DFT results

the study of adsorption in HSE06 (starting from r²SCAN's structures) gives the (10-10) surface of Cu3As in P63cm a HSE06 ΔE_ads(S) of -0.61 eV.